DFT results

With HSE06, we obtain for missing O atom near the interface of amorphous HfO2 with amorphous In3GaZn2O8 (layer: amorphous HfO2, distance from interface 1: 4.4 Å, bonded atoms: 3 Hf) (remark: one site in one model) a net spin magnetic moment in charge state +1 of 1 μ_B, a shortest Hf···Hf separation across the vacancy, charge state +1 of 3.37 Å and a maximum Hirshfeld spin moment on a single atom (Hf), charge state +1 of 0.31 μ_B.
With rev-vdW-DF2, we obtain for the reaction MoO2Br2(g) + 3/8 (CH3)2NNH2(g) → Mo(s) + 3/4 CO2(g) + 3/8 N2(g) + 2 HBr(g) + 1/2 H2O(g) (remark: this method missed its lab check, putting depositions too far uphill) a reaction energy (electronic) of 1.48 eV, a Gibbs free energy of reaction at 200 °C and 1 bar partial pressure of each gas of -0.15 eV, a Gibbs free energy of reaction at 300 °C and 1 bar partial pressure of each gas of -0.45 eV and a Gibbs free energy of reaction at 400 °C and 1 bar partial pressure of each gas of -0.74 eV.
With optB88-vdW//r²SCAN+rVV10, we obtain for the reaction [CH3O3S]* + HfCp(NMe2)3 → NMe2* + [CH3O3S]Hf(C5H5)(NMe2)2 (HfCp(NMe2)3 = (cyclopentadienyl)tris(dimethylamido)hafnium) at a full inhibitor layer of methanesulfonic acid (bound by MeSO3H → CH3SO3* + ½ H2; 5.4 per nm²) on bare Cu(111) (1.48 nm² cell) (remark: not checked against measurements; a surface atom is drawn up, over an unknown barrier; the reference layer relaxed to a lower form) a reaction energy before product desorption, relative to the separated reactants of -0.40 eV and a net reaction energy with reactants and products at infinite separation of 0.42 eV.
Calculations on an H atom (of a hydroxyl; nearest O at 1.008 and 1.60 Å; its O has Ga at 1.96 Å (which has 5 O), In at 2.09 Å (6 O)) at interstitial H (charge +1; as a hydroxyl; nearest metals Ga at 2.5 Å, Ga at 2.7 Å, In at 2.7 Å, In at 2.7 Å and Ga at 2.8 Å) in amorphous In-Ga oxide (In:Ga = 1:1) with HSE06 on r²SCAN geometries (remark: such values missed their lab check, which had only other elements; a learned potential made the glass) yield a C_Q(²H) of 0.173 MHz and an EFG asymmetry parameter η of 0.06.
With RPBE + transition-state theory with r²SCAN vibrations, we obtain for CuAl (C2/m) (off-stoichiometric, +0.2 at.% Cu, cell angle beta = 125 deg) (remark: the same calculation in r2SCAN missed its lab check on diffusion in compounds; leaves out a mechanism that could be faster; a lower path may exist) an Arrhenius activation energy of the b-axis net-transport diffusion coefficient (not the tracer one) of Al at 300 °C of 1.35 eV, a log10 of the mass-transport (non-tracer) diffusion coefficient of Al along the b axis in cm²/s at 100 °C of -20.3, a log10 of the mass-transport (non-tracer) diffusion coefficient of Al along the b axis in cm²/s at 300 °C of -14.1 and a log10 of the mass-transport (non-tracer) diffusion coefficient of Al along the b axis in cm²/s at 400 °C of -12.3.
With r²SCAN molecular dynamics, we obtain for the recoil ejection of Si from the surface of adsorbate-free Si0.5Ge0.5(100) with p(2×2) dimer buckling (kick 25° from the outward normal at a random open azimuth to the Si atom, which has 3 Si-Ge bonds to the surface and lies 0.88 Å below the highest atom, 1.22 nm² cell at 0 K, one trajectory after a recoil of 6.818 eV) a surface-normal KE of Si (t = 93.01 fs) of 0.58 eV and a surface-normal KE of Si (t = 118.68 fs) of 0.43 eV.
Calculations on tetragonal P42/nmc ZrO2 with Ti substituting 12.5% of the cations (ε_xx = ε_yy = +2% referred to the polar phase's (001) plane, this phase's own lowest-energy orientation, one SQS realization, Zr28Ti4O64) with r²SCAN+rVV10 (remark: the tetragonal cell is distorted, and is tetragonal only on average) yield a mean Born effective charge on Ti atoms of 5.24 e, a mean Born effective charge on Zr atoms of 5.41 e and a mean Born effective charge on O atoms of -2.69 e.
Calculations on the reaction Si-O + H2O → Si-OH + H-O of one molecule with one Si-O bond in amorphous Hf2Si2O5N2 (at one 1.64 Å bond picked for a low transition state, with the attacked Si bonded to 3 O and 1 N, and the leaving O to 1 Si and 2 Hf at angles of 90° and 138° to the bond, at the transition state) with r²SCAN+rVV10 (remark: a learned potential made the glass; other bonds change too; the attacked bond doesn't fully break) yield an imaginary frequency (rest of the glass fixed) of 100 cm^-1, a distance between the attacked Si and the leaving O of 1.70 Å, an internuclear distance r between the attacked silicon and the oxygen of the attacking molecule of 2.70 Å, an O(molecule)–H(transferred) distance of 1.49 Å and a leaving O–transferred H separation of 1.07 Å.
Calculations on the gas-phase dissociative electron attachment e⁻ + WH2F → WHF + H⁻ with ωB97M-V//ωB97X-D3(BJ) (remark: not checked against measurements) yield a thermodynamic energy threshold E_thr at 0 K of 2.31 eV.
With HSE06, we obtain for the vacancy–aluminum complex (VGa–AlGa) in indium gallium zinc oxide (P2/m) (Ga and Zn ordered in rows, charge -2, spin 1/2, about Cs symmetry, nucleus: Al with 5 O at 1.81 to 1.91 Å, part of the defect, 1.83 Å from the atom with the most spin) a ∫(ρ↑ − ρ↓) dV over the atom's Voronoi cell of -0.013 electrons, a s-orbital spin population in the atom's PAW sphere of -0.003 electrons, a p contribution to the site's PAW-sphere spin magnetisation of -0.007 electrons and a d contribution to the site's PAW-sphere spin magnetisation of -0.004 electrons.
With PBE0-D3(BJ)//ωB97X-D3(BJ), we obtain for the gas-phase dissociation GaCl3(NHMe2) → GaCl2(NHMe2) + Cl (remark: not checked against measurements) a 0 K bond dissociation energy of 4.47 eV.
With PBEsol, we obtain for wurtzite-type AlN with zinc substituted on 8.33% and silicon on 8.33% of the cation sites ((0001) monodomain film, in-plane biaxial strain +3%, a single quasi-random Al40Zn4Si4N48 configuration) (remark: not checked against measurements) an elastic modulus C11 of 318 GPa, an elastic modulus C12 of 95 GPa, an elastic modulus C13 of 104 GPa, an elastic modulus C33 of 267 GPa and an elastic modulus C44 of 114 GPa.
Calculations on an isolated pair of neutral Cr and Hf atoms (lowest electronic state found, head-on collision, by centre-of-mass energy) with scalar-relativistic CCSD(T) (remark: not checked against measurements; lacks spin-orbit coupling, which matters here) yield a r_min at 30 eV of 1.259 Å and a r_min at 100 eV of 1.034 Å.
Calculations on the band of the Si-O stretch of OH bonded to Si (mixed with the motion of the slab's own bonds; 4 modes per cell) on α-cristobalite SiO2(101) with 2.4 OSiMe3 and 2.4 OH per nm² (1.6 nm² cell) with PBEsol (remark: not checked against measurements; one of several forms of this termination; rough, from few k-points) yield an integrated IR absorption intensity per cell, summed over both in-plane polarisations of 280 km/mol.
Calculations on the reaction Ru(tmm)(CO)3 → Ru(tmm)(CO)2* + CO (Ru(tmm)(CO)3 = tricarbonyl(trimethylenemethane)ruthenium) on W native oxide, modeled as a-WO3 with 4.1 OH/nm² (supercell area 1.46 nm², p_gas = 10 Pa) with transition-state theory on HSE06-D3(BJ)//r²SCAN+rVV10 (remark: r2SCAN+rVV10 missed its lab check on sticking probabilities; one patch of a glass that a learned potential made; with estimated vibrations) yield a log10 of the site-normalised net rate (s⁻¹) at 150 °C, parallel reactions not considered of -13.5, a log10 of the site-normalised net rate (s⁻¹) at 250 °C, parallel reactions not considered of -11.1, a log10 of the site-normalised net rate (s⁻¹) at 350 °C, parallel reactions not considered of -9.4 and a log10 of the site-normalised net rate (s⁻¹) at 450 °C, parallel reactions not considered of -8.1.
With a collision-limit estimate on CCSD(T)//PBE0-D3(BJ) with Lindemann falloff, we obtain for the gas-phase reaction AlH3 → AlH2 + H (remark: not checked against measurements) a log10 of an upper bound on the rate constant in s⁻¹ at 300 °C, in 100 Pa of N2 of -20.4.
With r²SCAN+rVV10, we obtain for wurtzite-type AlN with erbium substituted on 41.7% of the cation sites (zero external stress, random alloy modelled by one Al28Er20N48 SQS) a crystal density of 6.375 g/cc, an effective polar phonon frequency perpendicular to the c axis of 530 cm^-1 and an effective polar phonon frequency (∥ c) of 446 cm^-1.
Calculations on an adlayer of CH on the Si-terminated (011) surface of MnP-type RhSi (lattice parameters b < a < c) (A = 1.58 nm²) with rev-vdW-DF2 yield a WF at 0.6 per nm² of 4.73 eV and a mean net charge per adsorbate from Bader analysis, coverage 0.6 per nm² of -1.29 e.
With HSE06, we obtain for Mg on Ga's site with added H near the interface of amorphous Al2O3 on amorphous InGaZnO4 (2.3 Å into the amorphous InGaZnO4 from interface 1) (remark: one site in one model; not checked against measurements) a binding energy E_b referenced to an isolated H atom, positive for a bound state, with the defect charge unchanged at 0 of 5.20 eV and a H binding energy with E_F at the conduction band edge of a-InGaZnO4 (free-atom reference, positive = bound) of 3.69 eV.
Calculations on an O atom (bonded to 1 In and 3 Zn; 3.66 Å from the defect) at an O vacancy holding one H (charge +1; as H on metal; the missing O was bonded to 2 In and 2 Zn; nearest metals In at 2.1 Å, In at 2.3 Å, Zn at 2.5 Å, Zn at 3.1 Å and In at 3.7 Å) in a-InGaZnO (In:Ga:Zn = 2:1:2) with LAK on r²SCAN geometries (remark: such values missed their lab check; a learned potential made the glass; the sign means little, as η is near 1) yield a ¹⁷O QCC (C_Q) of 2.10 MHz.
Calculations on YAu3 (Pmmn) (r2SCAN structure, axes a < c < b) with LAK yield a ρλ along the a axis at constant λ of 18.1 ×10⁻¹⁶ Ω m², a product of bulk resistivity and electron mean free path for current along b, with constant mean free path of 15.6 ×10⁻¹⁶ Ω m², a ρλ along the c axis at constant λ of 20.3 ×10⁻¹⁶ Ω m² and a resistivity scaling figure of merit ρλ (constant-λ approximation, from orientation-averaged σ) of 17.8 ×10⁻¹⁶ Ω m².
Calculations on an O atom (bonded to 2 In and 2 Zn; 3.38 Å from the defect) at an O vacancy holding one H (charge -1; as H on metal; the missing O was bonded to 1 In, 2 Ga and 1 Zn; nearest metals Ga at 1.8 Å, In at 2.0 Å, In at 2.2 Å, Zn at 2.5 Å and In at 3.2 Å) in amorphous In-Ga-Zn oxide (In:Ga:Zn = 1:2:1) with HSE06 on r²SCAN geometries (remark: such values missed their lab check; a learned potential made the glass; the structure isn't a minimum in HSE06; metals trap two of the electrons, and in HSE06 such forms are almost never as stable as charge +1; the sign means little, as η is near 1) yield a ¹⁷O QCC (C_Q) of -1.96 MHz.
Calculations on the reaction Ir(cod)(Cp)* + O* → Ir(Cp)* + cyclo[CH(O)CH2CH2CHCHCH2CH2CH]* on Ir(211) (cod: 1,5-cyclooctadiene) with r²SCAN+rVV10//rev-vdW-DF2 (remark: this method puts whole depositions too far uphill) yield a surface reaction energy ΔE, each adsorbate in its own cell of -2.85 eV.
With r²SCAN+rVV10, we obtain for AlCl3 on unpassivated, bare Ti(0001) (0.84 intact molecules per nm²) (remark: may include a change of the slab's magnetic state; the slab's magnetism is unchecked; the slab's magnetism is probably much exaggerated; at best metastable, as a reacted form is lower in r2SCAN+rVV10) a Φ(with adsorbate) − Φ(without adsorbate) of 0.30 eV and a magnitude of the net Hirshfeld spin moment on the adsorbate of 0.17 μ_B.
Calculations on the silicon–argon neutral-atom pair in isolation (head-on approach along the lowest potential curve found, at the stated c.m. energy) with scalar-relativistic LDA (remark: not checked against measurements) yield a r_min at 1 eV of 1.972 Å, a r_min at 3 eV of 1.751 Å, a r_min at 10 eV of 1.479 Å, a r_min at 30 eV of 1.226 Å, a r_min at 100 eV of 0.935 Å and a r_min at 300 eV of 0.648 Å.
With PBE0-D3(BJ), we obtain for gaseous ReO3Et an electric dipole moment of 3.55 D, a HOMO energy level of -9.42 eV, a computed ΔE_HOMO-LUMO of 6.66 eV, a zero-point correction of 196.9 kJ mol⁻¹, a standard molar entropy S°_m(298 K) of 366 J/(mol K) and a harmonic wavenumber of the most intense infrared absorption of 1026 cm^-1.
Calculations on (cyclopentadienyl)tris(dimethylamido)hafnium adsorbed on bare C54-TiSi2(001) (1.57 nm² cell) with rev-vdW-DF2//r²SCAN+rVV10 (remark: not checked against measurements; the adsorbed molecule has a nearly broken bond; the slab has a lower form) yield an energy of molecular adsorption, with negative values meaning bound of -2.16 eV.
With HSE06 on r²SCAN geometries, we obtain for a Zn atom (bonded to 3 O and 1 H; to 4 O without the defect; 1.85 Å from the defect) at an O vacancy holding two H (charge +2; as one H on metal and a hydroxyl; the missing O was bonded to 1 In, 1 Ga and 2 Zn; nearest metals Ga at 1.9 Å, Zn at 2.0 Å, Zn at 2.2 Å, In at 3.1 Å and Ga at 3.5 Å) in a-InGaZnO (In:Ga:Zn = 1:3:6) (remark: such values missed their lab check; a learned potential made the glass) a ⁶⁷Zn NMR quadrupolar coupling parameter C_Q of -28.0 MHz.
With PBEsol, we obtain for the MnP-type NiSi (011) twin boundary with Cl in place of Ni (boundary loaded with 1.51 solute atoms per nm²) (remark: not checked against measurements) a segregation energy relative to the equivalent site in bulk NiSi (negative if bound), most stable site of -0.81 eV.
With r²SCAN, we obtain for rhodium in an interstitial position (Rh_i) in wurtzite gallium(III) nitride (N↑ − N↓ equivalent to 0 μB at q = +3 and 1 μB at q = +2) (remark: such barriers missed their lab check, and real ones can be far lower) an activation barrier for capture of an electron at charge +3, Marcus model of 0.42 eV, a classical thermal barrier for hole capture from the 1D configuration-coordinate model, starting charge state +2 of 0.01 eV and a nonradiative hole capture barrier in the Marcus approximation, charge state +2 before capture of 0.01 eV.
Calculations on dicarbonyl(cyclopentadienyl)(ethyl)ruthenium adsorbed on amorphous TiO2 with 4.1 OH per nm² (1.46 nm² cell) with transition-state theory on r²SCAN+rVV10 (remark: not checked against measurements; one patch of a glass that a learned potential made) yield an Arrhenius activation energy of molecular desorption at 250 °C of 0.86 eV, a log10 of the pre-exponential for desorption of the adsorbed molecule without reaction, in s⁻¹, at 250 °C of 18.0, a log10 of the rate constant for non-dissociative desorption in s⁻¹ at 150 °C of 7.8, a log10 of the rate constant for non-dissociative desorption in s⁻¹ at 250 °C of 9.7, a log10 of the rate constant for non-dissociative desorption in s⁻¹ at 350 °C of 11.1 and a log10 of the rate constant for non-dissociative desorption in s⁻¹ at 450 °C of 12.0.
Calculations on solid C12H26Br2N2Si (SMILES CC1C(C)N(C(C)(C)C)[Si](Br)(Br)N1C(C)(C)C) (P21/c molecular crystal, primitive cell of 4 formula units, disorder represented by an ordered model) with rev-vdW-DF2 (remark: this method missed its lab check on differences between like compounds; this functional's sublimation energies depend on the pseudopotentials) yield a static energy of sublimation ΔE_sub, phonons and molecular vibrations excluded of 102.7 kJ mol⁻¹, a heat of sublimation at 298 K (approximated as static energy − 2RT) of 97.8 kJ mol⁻¹, an E_coh (relative to isolated molecules at the in-crystal geometry) of 105.2 kJ mol⁻¹ and an energy change on relaxing an isolated molecule from its crystal geometry of -2.5 kJ mol⁻¹.